Within r²SCAN, BaAm2Si2S8 (Cc) is found to have a sizes of spin moments (with spin-orbit coupling, Am) of 5.67 μB and a net spin moment (with spin-orbit coupling) of 11.68 μB per formula unit.
Within r2SCAN+rVV10, Rb3AgS2 (R-3c) is found to have a mean Bader charge (Rb) of 0.79 e, a mean Bader charge (Ag) of 0.07 e and a mean Bader charge (S) of -1.22 e.
LaCuFeO4(O2) (P1) was studied in r2SCAN+U, where its mean Bader charge (La) equals 2.19 e, its mean Bader charge (Cu) equals 1.25 e, its mean Bader charge (Fe) equals 1.86 e and its mean Bader charge (O) equals -0.88 e.
Within r²SCAN, orthorhombic perovskite MgTiO3 (Pnma) is found to have a mean Bader basin volume (Mg) of 4.9 Å³, a mean Bader basin volume (Ti) of 6.7 Å³ and a mean Bader basin volume (O) of 12.5 Å³.
Within r2SCAN+U, K4Ac3PuO8 (R-3m) is found to have a magnetisation of 0.19 T.
NbPt5 (Cmmm) was studied in r²SCAN, where its states at Fermi level with spin-orbit coupling equals 0.74 per eV per atom and its cohesive energy with spin-orbit coupling equals 5.85 eV/atom.
Within r²SCAN, HfTi2AuC (P4/mmm) is found to have a plasma frequency of 2.74 eV, a rms Fermi velocity of 3.59 ×10⁵ m/s, a resistivity times mean free path of 24.8 ×10⁻¹⁶ Ω m², a lowest plasma frequency of 2.51 eV, a highest plasma frequency of 2.85 eV and a resistivity times mean free path along best axis of 22.3 ×10⁻¹⁶ Ω m².
Within r²SCAN, Y2PtAu (Amm2) is found to have an absorption of a small sphere in water (400 to 700 nm) of 24 μm²/μm³ and an absorption of a small sphere in water (700 to 1350 nm) of 6.1 μm²/μm³.
CuMgMn3O8 (C2/m) was studied in r2SCAN+U, where its site moments (Cu) equals -0.68 μB.
Sc4GeSiN2 (P-6m2) was studied in r²SCAN, where its bulk modulus equals 133 GPa.
Within r²SCAN, TaPdPt (Ama2) is found to have a reflectance (450 nm) of 51 %, a reflectance (550 nm) of 49 %, a reflectance (633 nm) of 46 % and a reflectance (650 nm) of 45 %.
Er2Sn2O7 (Fd-3m) was studied in r²SCAN, where its electrons per atom (filled shells, Er 5d) equals 1.1, its band centre from the valence band top (filled shells, Er 5d) equals -2.57 eV, its electrons per atom (filled shells, Sn 5s) equals 0.6, its band centre from the valence band top (filled shells, Sn 5s) equals -6.22 eV, its electrons per atom (filled shells, Sn 5p) equals 0.9 and its band centre from the valence band top (filled shells, Sn 5p) equals -3.70 eV.